Computed values

amorphous TiO₂ surface with an OH density of 4.1 nm⁻², reaction O-H* + TiCl4 → O-TiCl3* + HCl at a full inhibitor layer of (dimethylamino)trimethylsilane (bound by SiMe3(NMe2) + H* → SiC3H9* + C2H7N; 3.4 per nm²), less one molecule per cell,, surface cell area 1.46 nm² by r2SCAN+rVV10 (remark: one patch of a glass that a learned potential made) -> qB(reacting H, TS) from Bader charge analysis 0.52 e, qB(reacting Ti, TS) from Bader charge analysis 2.15 e, qB(reacting Cl, TS) from Bader charge analysis -0.57 e
disordered RuO2 layer on Ru(0001), with 3.8 OH per nm² (a model of ruthenium's native oxide), reaction O-H* + Ru(EtCp)2 → O-Ru(EtCp)* + EtCpH (Ru(EtCp)2 = bis(ethylcyclopentadienyl)ruthenium) at a full inhibitor layer of butanethiol (bound by BuSH + OH* → C4H9S* + H2O; 3.8 per nm²), less one molecule per cell,, 1.57 nm² cell by r2SCAN+rVV10 (remark: a spectator ligand has slipped on or left its metal; an unconfirmed saddle; one patch of a glass that a learned potential made; the reference layer relaxed to a lower form) -> qB(reacting H, TS) from Bader charge analysis 0.19 e, qB(reacting Ru, TS) from Bader charge analysis 0.89 e, qB(reacting C, TS) from Bader charge analysis -0.12 e
W(110) (clean surface), reaction [C6H5N]H* + Ta(NMe2)5 → [C6H5N]Ta(NMe2)4* + HNMe2 (Ta(NMe2)5 = pentakis(dimethylamido)tantalum) at a full inhibitor layer of aniline (bound by aniline → C6H6N* + ½ H2; 2.7 per nm²), surface cell area 1.48 nm² by r2SCAN+rVV10 -> qB(reacting H, TS) from Bader charge analysis 0.48 e, qB(reacting Ta, TS) from Bader charge analysis 2.72 e
bare TiN(100), reaction C2H5* → C2H4 + H* at a full inhibitor layer of iodoethane (bound by EtI → C2H5* + I*; 1.7 per nm²), 1.78 nm² cell by r2SCAN+rVV10 -> qB(reacting H, TS) from Bader charge analysis -0.40 e
bare Ru(0001), reaction C2F3O2* + H2O → CF3COOH + OH* at a full inhibitor layer of CF3COOH (bound by CF3COOH → C2O2F3* + ½ H2; 6.3 per nm²), 1.57 nm² cell by r2SCAN+rVV10 -> qB(reacting H, TS) from Bader charge analysis 0.68 e
(101) surface of α-cristobalite SiO₂ with 4.9 single Si-OH groups per nm², reaction O-H* + Hf(MeCp)2Me(OMe) → O-Hf(MeCp)2Me* + MeOH (Hf(MeCp)2Me(OMe) = methoxo(methyl)bis(methylcyclopentadienyl)hafnium), surface cell area 1.63 nm² by r2SCAN+rVV10 -> qB(reacting H, TS) from Bader charge analysis 0.65 e, qB(reacting Hf, TS) from Bader charge analysis 2.27 e